First-principles data

## Ru at the Σ5 (210)[001] symmetric tilt grain boundary in bcc W, one solute atom per 0.90 nm²
DFT-r2SCAN results
remark: this method missed its lab check
solute binding energy at the most stable site relative to a substitutional site in bulk W, negative if bound: -1.47 eV